DFT results

Q: What does GGA-PBEsol give for rhombohedral ordered GaP₀.₈As₀.₂ (No. 160) (remark: doubtful)?
A: The effective mass of electrons is 0.32 m_0.